Computed values

Task: estimate the rev-vdW-DF2 result for an adlayer of HCOO on Ir(100) (1.19 nm² cell).
Answer: work function for an areal density of 5.0 adsorbates per nm² 3.92 eV, Bader net charge per adsorbed species (mean) at 5.0/nm² -0.49 e, work function for an areal density of 6.7 adsorbates per nm² 3.52 eV, Bader net charge per adsorbed species (mean) at 6.7/nm² -0.49 e, work function for an areal density of 7.6 adsorbates per nm² 5.08 eV and Bader net charge per adsorbed species (mean) at 7.6/nm² -0.47 e

Q: What does r2SCAN+rVV10 give for rock salt AlN with Sr on 8.33% of the cation sites and Ti on 8.33% of the cation sites (stress-free, one quasi-random Al40Sr4Ti4N48 cell)?
A: The Q_Bader(Al), mean is 2.52 e, the Q_Bader(Ti), mean is 2.09 e, the Q_Bader(Sr), mean is 1.37 e and the Q_Bader(N), mean is -2.39 e.

Q: What does RPBE//rev-vdW-DF2 give for the reaction Co(CO)3(NO)* → Co(CO)3* + NO* on Co/Si-terminated CoSi(100) precovered with 2.6 N(CH3)2 per nm² (1.17 nm² cell) (remark: the layer rearranges into a higher form than its reference, and a lower one may exist; no saddle, as the path falls straight to the products; the top lies below the separated reactants or products)?
A: The E_max of the proposed path vs. gas-phase reactant is 0.02 eV.

Task: estimate the r²SCAN result for Ag(B) Σ11 (113)/[11̄0] symmetric tilt grain boundary, fcc Ag host with B at the boundary (Γ = 1/0.70 atoms/nm²) (remark: not checked against measurements).
Answer: solute energy at the most stable free-surface site on either side of the fracture, relative to interstitial solution in bulk Ag (negative = segregates) -0.23 eV

Task: estimate the r2SCAN ΔSCF on r2SCAN+rVV10 geometries result for a surface Hf atom (bonded to 5 F and 2 O, and to Cl of the adsorbate; 1.0 Å below the adsorbate-free surface's top heavy atom) beside intact adsorbed TaCl5 on fluorinated monoclinic HfO2(-111), with 18.3 F per nm² (coverage 0.76 per nm²) (remark: its lab check passed, but had no case like this; the surface is metastable, as it has a lower form; partly dissociated, with a bond stretched by over 18%; a bond of the surface opens; less sure for a transition metal in a compound).
Answer: initial-state Hf 4f7/2 chemical shift referenced to the substrate signal 1.67 eV

Q: What does PBEsol ΔSCF on HSE06 geometries give for an N atom (bonded to 2 Al at 1.92 to 1.99 Å and 2 Ga at 1.94 to 1.96 Å; 3.2 Å from the defect's centre; 0.8 Å into the Al0.25Ga0.75N from the interface at the N face (000-1) of Al0.25Ga0.75N) at an N dangling bond (backed by three Ga) with O in place of the N (charge 0; 1.2 Å into the Al0.25Ga0.75N from the interface at the N face (000-1) of Al0.25Ga0.75N) in a stack of Al₂O₃ film on the Al₀.₂₅Ga₀.₇₅N(0001) substrate (remark: atoms' shifts narrowly missed their lab check; one small model of the interface; the glass has partly ordered)?
A: The N 1s core-level shift relative to the same atom in the defect-free structure is 0.09 eV, the initial-state part of the defect-induced N 1s BE shift (same atom, with vs. without the defect) is 0.09 eV and the final-state term of ΔEB(N 1s) relative to the same atom in the defect-free model is 0.00 eV.

Q: What does r²SCAN give for cleavage through a sheet of Mn on Cu sites in the (111) plane of Cu [Fm-3m] (9.04 Mn per nm² or 1 per 2 primitive cells of the plane, neutral cell, cut between atomic planes 2.06 Å apart, with Mn in the crystal before cleaving)?
A: The Bader charge on Mn is 0.53 e, the minimum Mn-Cu distance is 2.527 angstrom, the Mn magnetic moment is 3.61 μB and the expansion perpendicular to the sheet is 0.15 angstrom.

Task: estimate the harmonic transition-state theory on RPBE//rev-vdW-DF2 result for Ti(CH₃CH(CH₃)O)4* -> Ti(CH₃CH(CH₃)O)3* + CH₃CH(CH₃)O* on Si-terminated C54-TiSi₂(111) with 13.2×10¹⁴ H cm⁻² preadsorbed (supercell area of 1.82 nm²) (remark: the layer has a lower arrangement that the search missed; the saddle has no imaginary mode on a rigid slab; the surface itself rearranges; the search may have missed a lower arrangement of the layer; may include a further rebuilding of the surface; any barrier to entering the layer is left out; may be too fast, as any rise to the separated fragments isn't counted).
Answer: log10 of the unblocked reaction probability per gas-surface encounter at 300 °C (no blocking by the layer) -25.8

Task: estimate the PBEsol molecular dynamics result for one impact of a neutral 25 eV Ar atom on β-Si3N4(0001) with 6.0 Si-H and 6.0 NH per nm² (incident along the normal, on a line that passes 0.10 Å from H 0.6 Å above the top and 0.53 Å from N 0.2 Å below the top, slab at 0 K) (remark: not checked against measurements; one trajectory, not a mean).
Answer: number of slab bonds that remain broken 0.00

Task: estimate the r2SCAN+rVV10 result for one NO molecule in As₂Se₃ in the amorphous state (most stable location in one simulation box, center-to-nearest-atom distance in undisturbed glass: 2.7 Å, shortest contact: N···Se 2.91 Å) (remark: not checked against measurements; a learned potential made the glass; the search can miss sites where the gas takes an electron or reacts).
Answer: dissolution energy (referenced to the free gas, negative if favorable) -0.31 eV and zero-point energy correction to the solution energy 0.03 eV

Q: What does r²SCAN give for an O atom (bonded to 1 Ga and 3 Zn; 3.43 Å from the defect) at interstitial H (charge -1; as a hydroxyl; nearest metals Ga at 2.3 Å, Zn at 2.3 Å, Zn at 2.6 Å, Zn at 2.7 Å and Zn at 2.8 Å) in amorphous 1:3:6 indium-gallium-zinc oxide (remark: not checked against measurements; a learned potential made the glass; metals trap two of the electrons, and in HSE06 such forms are almost never as stable as charge +1; without the cell's charged background, about 0.2 eV higher per unit of positive charge; with the core hole its sign may differ)?
A: The initial-state O 1s core-level binding energy shift relative to the O average in the defect-free film is 0.60 eV and the initial-state ΔBE(O 1s) vs. the same atom without the defect is -0.08 eV.

Q: What does transition-state theory with Eckart tunneling on r2SCAN-D4//ωB97X-D3(BJ) give for the bimolecular oxidative-addition reaction between PtCl₂(CO)₂(g) and HF(g) producing PtHCl₂F(CO)₂(g) (remark: the same calculation in ωB97M-V missed its lab check on rates; a far lower saddle may exist; may be far slower at low pressure)?
A: The log10 k_HPL at 100 °C (k in cm³/molecule/s) is -49.6, the log10 k_HPL at 200 °C (k in cm³/molecule/s) is -41.8, the log10 k_HPL at 300 °C (k in cm³/molecule/s) is -36.7 and the log10 k_HPL at 400 °C (k in cm³/molecule/s) is -33.1.

Q: What does DD-PBE0 on HSE06 geometries give for Ca on Ga's site next to Mg on Ga's site in wurtzite GaN [P63mc] (charge -1, spin 1/2, about Cs symmetry, nucleus: Ga with 4 N at 1.93 to 1.95 Å, 4.65 Å from the atom with the most spin, mean of 2 alike) (remark: the isotropic part lacks core polarization)?
A: The ⁶⁹Ga isotropic hyperfine coupling is -1.02 MHz and the dipolar hyperfine coupling T(⁶⁹Ga) (A∥ = A_iso + 2T) is 2.70 MHz.

Task: estimate the PBEsol ΔSCF on r2SCAN geometries result for a Si antisite on the C site complexed with a F substitutional on C in 4H-silicon carbide (4H polytype, charge +1, on the C site with 4 Si at 1.89 Å, atom: Si with 4 Si at 2.17 to 2.21 Å, part of the defect) (remark: such values missed their lab check; the frozen core may make Si's shifts 10 to 20% too large).
Answer: Si 2p XPS chemical shift vs. the mean of all silicon sites in the defect-free crystal -2.15 eV

Task: estimate the HSE06 on r2SCAN+rVV10 geometries result for polar orthorhombic (Pca21) HfO2 with Y on 6.25% of the cation sites and compensating vacancies on 1.56% of the O sites ((111) film at -2% biaxial strain, one quasi-random Hf30Y2O63 cell, uniform polarization reversal with oxygen crossing the cation planes, through Pbcm) (remark: not checked against measurements).
Answer: switching barrier Eb 177.3 meV per formula unit

Q: What does r2SCAN on r2SCAN+rVV10 geometries give for the reaction Si-O + CH3OH → Si-OCH3 + H-O of one molecule with one Si-O bond in Si₂N₂O in the amorphous state (single reaction site chosen for low ETS and low E_product, 1.63 Å bond, first shell of attacked Si: 3 O and 1 N, of leaving O: 2 Si, θ(Si–O–Si) = 120°) (remark: not checked against measurements; a learned potential made the glass)?
A: The energy of the unreacted molecule adjacent to the bond vs. the isolated molecule and guest-free glass is -0.18 eV.

Q: What does LAK ΔSCF on r2SCAN geometries give for a Ga atom (neighbours O at 1.78, 1.82, 1.89 and 1.94 Å; nearest metal Ga at 2.66 Å; 3.71 Å from the defect) at an O vacancy (charge +2; the missing O was bonded to 2 In and 2 Ga; nearest metals Ga at 1.7 Å, Ga at 2.2 Å, In at 2.5 Å, In at 2.9 Å and Ga at 3.1 Å) in amorphous In-Ga-O with In:Ga = 1:5 (remark: not checked against measurements; a learned potential made the glass; includes a lasting rearrangement of the glass; without the cell's charged background, about 0.2 eV higher per unit of positive charge)?
A: The Ga 2p binding energy relative to the average for gallium in the defect-free film is 0.60 eV.

Task: estimate the HSE06 result for Ca on Al's site next to Ga on Al's site in wurtzite AlN [P63mc] (charge 0, spin 1/2, about C1 symmetry, nucleus: Al with 4 N at 1.87 to 1.90 Å, 4.51 Å from the atom with the most spin).
Answer: ²⁷Al quadrupolar coupling constant -2.37 MHz, EFG asymmetry parameter η 0.77, Voronoi spin population of the atom 0.005 electrons, integrated p spin density inside the atomic PAW sphere 0.003 electrons and d-projected spin magnetization within the atom's PAW sphere 0.001 electrons

Task: estimate the r²SCAN result for P on Se's site next to Re on W's site in 2H-WSe2 [P63/mmc] (2H polytype, at the measured lattice, charge 0) (remark: such values missed their lab check, which had only other elements).
Answer: W 4f binding-energy shift from the defect-free crystal in the initial-state approximation (average of 2 atoms 4.2 Å from the defect center) 0.11 eV

Task: estimate the r2SCAN + Landauer transport result for interstitial C at the Σ5 (310)[001] symmetric tilt grain boundary in θ-CuAl2 (1.1 solute atoms/nm²) (remark: this method missed its lab check on pure metals' clean boundaries; may include another fault beside the boundary; may not be converged).
Answer: ΔRA relative to the clean boundary 0.215 fΩ m², specific resistance 0.717 fΩ m², mean reflection coefficient for electrons 39.9 % and specific Landauer conductance (per unit area) 0.5564 ×10¹⁵ S/m²

Task: estimate the RPBE on rescaled rev-vdW-DF2 geometries result for inward diffusion of N at the Al-terminated NiAl(100) surface (the most weakly bound atom of an adsorbed layer of 4.5 N atoms/nm² (3 per cell), with the others left on the surface, from its most stable site on the surface to that up to 2.15 Å deep) (remark: not checked against measurements).
Answer: Ea (overall, without ZPE) 1.89 eV

Task: estimate the ωB97M-V/C-PCM//B3LYP-D4 result for the solution-phase (water) oxidation of the Si-C bond of Si(OSiH₃)(OH)₂-CH₃, a low-k organosilicate cluster model, by HO₂⁻ (stepwise oxidation mechanism, 3 additional explicit waters, etchant concentration 1 mol/L) (remark: this method missed its lab check).
Answer: Gibbs energy change ΔG for forming the prereaction complex from the separated reactants at 25 °C -15.7 kJ mol⁻¹, ΔG of TS1 for Si-O bond formation at 25 °C with respect to the separate reactants 29.7 kJ mol⁻¹, G_rel of the intermediate (adduct, 25 °C, separated reactants as reference) 6.7 kJ mol⁻¹ and ΔG of the product complex vs. separated reactants (25 °C) -341.3 kJ mol⁻¹

Q: What does LC-ωPBE-D3(BJ)/SMD//B3LYP-D4 give for the aqueous cleavage of the Si-O bond of SiF3-OGa(OH)2(H2O) (a cluster model of a silicate of Ga) by acid hydrolysis with H3O⁺ (3 further explicit waters, etchant at 1 mol/L, associative path) (remark: this method missed its lab check; in ωB97M-V/SMD it lies below a neighboring minimum, so is no barrier from that side; includes the metal's uptake of water; the metal may hold too few waters; forms with a further bridge, which can be much lower, were left out)?
A: The relative Gibbs energy of TS2 (hydrogen transfer, 25 °C, separated reactants as zero) is 7.7 kJ mol⁻¹.

Q: What does r2SCAN+rVV10 with HSE06 band edges give for a Li substitutional on In in In₃AlAs₄ [P4̄3m, no. 215] (ordered alloy) (remark: spin-orbit coupling matters here, and is left out)?
A: The (-1/-2) CTL above the VBM is 0.31 eV and the (-1/-2) CTL below the CBM is 0.72 eV.

Task: estimate the transition-state theory on HSE06-D3(BJ)//r2SCAN+rVV10 result for the reaction Si-H* + AlEt3 → Si-Et* + AlHEt2 (ligand's swap with surface hydrogen) on Si(100)-(2×1), with one H on each dimer atom (1.18 nm² cell) (remark: not checked against measurements).
Answer: log_10 k(100 °C) for barrier crossing by the adsorbed reactant (k in s⁻¹) -1.7, log_10 k(200 °C) for barrier crossing by the adsorbed reactant (k in s⁻¹) 1.1, log_10 k(300 °C) for barrier crossing by the adsorbed reactant (k in s⁻¹) 2.9 and log_10 k(400 °C) for barrier crossing by the adsorbed reactant (k in s⁻¹) 4.1

Task: estimate the r2SCAN ΔSCF on r2SCAN+rVV10 geometries result for a Cl atom (bonded to Ti of the surface) of reacted SiMe2Cl2 (split into C2H6ClSi (on Ti) and Cl (on Ti)) on clean TiN(100) (coverage 0.86 × 10¹⁴ cm⁻²) (remark: not checked against measurements; other products may be lower).
Answer: core-level Cl 2p3/2 binding-energy shift (relative to Cl bonded to Si in gaseous SiMe2Cl2, after adding the adsorbate-free surface's work function) -5.04 eV, initial-state part of the Cl 2p3/2 shift (relative to Cl bonded to Si in gaseous SiMe2Cl2, after adding the adsorbate-free surface's work function) -2.52 eV and final-state (screening) part of the Cl 2p3/2 shift (relative to Cl bonded to Si in gaseous SiMe2Cl2, after adding the adsorbate-free surface's work function) -2.52 eV

Q: What does ωB97M-V//r2SCAN+rVV10 give for the etch reaction ZnF2(s) + 2 CH3CN(g) → ZnF2(CH3CN)2(g) of ZnF₂ in its bulk form [P42/mnm] (remark: only r2SCAN+rVV10 has a lab check's verdict)?
A: The overall reaction energy, normalized per atom removed is 1.61 eV.

Q: What does rev-vdW-DF2 give for the band of the O-H stretch of OH bonded to two Zr (4 modes per cell) at the reacting site before the step O-H* + HfCl4 → O-HfCl3* + HCl on hydroxylated (001) surface of monoclinic ZrO₂ with 7.5 bridging OH groups per nm² (1.1 nm² surface cell) (remark: not checked against measurements)?
A: The integrated IR absorption intensity per cell, polarised along the surface normal is 39 km/mol.

Q: What does LAK on r2SCAN geometries give for an O atom (bonded to 1 In and 3 Zn; 2.94 Å from the defect) at an O vacancy holding one H (charge +1; as H on metal; the missing O was bonded to 2 In and 2 Zn; nearest metals In at 1.8 Å, In at 2.1 Å, Zn at 2.4 Å, Zn at 2.7 Å and Zn at 2.9 Å) in amorphous 5:1:6 indium-gallium-zinc oxide (remark: such values missed their lab check; a learned potential made the glass; includes a lasting rearrangement of the glass)?
A: The nuclear quadrupole coupling constant C_Q of ¹⁷O is -1.74 MHz.

Q: What does RPBE//rev-vdW-DF2 give for atomic H adsorbed on Al-terminated RuAl(100) precovered with 13.6 H per nm² (supercell area of 1.61 nm²) (remark: the same calculation in rev-vdW-DF2 missed its lab check on clean surfaces)?
A: The E_f [reference species: H₂(g)] is -0.14 eV.

Task: estimate the r²SCAN result for interstitial H (charge -1; with two electrons trapped on metals) in amorphous InGaZnO4 (cooled at 270 K/ps) (remark: not checked against measurements; a learned potential made the glass; with the core hole its sign may differ; some sites may ionize in a larger cell; some sites aren't minima in HSE06; most sites include a lasting rearrangement of the glass; most sites are probably less stable than at charge +1).
Answer: 1σ scatter of initial-state O 1s core-level binding-energy shifts over 34 sites, each averaged over the O (excluding hydroxyl O) within 4 Å of the defect, with respect to the same atoms in the defect-free structure 0.12 eV

Q: What does r2SCAN+rVV10 give for the band of the O-H stretch of hydrogen-bonded OH bonded to Si (one mode per cell) at the reacting site after the step O-SiMe3* + ZrCl4 → O-ZrCl3* + SiMe3Cl (earlier: SiMe3(NMe2) binds at O-H and loses NMe2 as HNMe2) on hydroxylated α-cristobalite SiO₂(101) (single silanols, 4.9 OH/nm²) (1.6 nm² surface cell) (remark: the product may have lower forms)?
A: The mean internuclear distance r of the bonds taking part in the stretch is 0.970 angstrom, the axial component of the bond's Cartesian interatomic force constant is 45.0 eV/Å² and the H-bond length d(H···Cl) is 2.25 angstrom.